DFT results

Ti replacing Ru at the coincidence heterointerface of RuAl(110) and the N-terminated (111) face of TiN, area per solute 1.64 nm², supercell with 13:21 surface cells, rotation angle 11.3°, in-plane strains in TiN of 1.7% and -1.2% | RPBE (remark: not checked against measurements; an idealized interface, with no sites tried inside the TiN) | energy of the solute at its most stable segregation site minus that on a substitutional site in bulk RuAl -2.45 eV